Calculated properties

SOGGA predicts that BeCu2GeSe4 [I-42m] has a mean density of states in a window of roughly ±0.4 eV centred on EF of 0.167 states/eV per atom.
DFT-LDA predicts that MgHf2Pd3 [P4/mmm] has a cell volume per atom of 17 A^3/atom.
SCAN+rVV10 predicts that Cu2ZnSiS2Se2 [Fmm2] has a calculated energy band gap of 1.1 eV.
HSE06 hybrid DFT predicts that MgRuGa [Cmcm] has a B0 of 74 GPa.